First-principles data

Task: estimate the GGA-PBEsol result for Y2InGaO6 (P-6m2, No. 187) (12 GPa).
Answer: ΔV/V_0 -6.163 %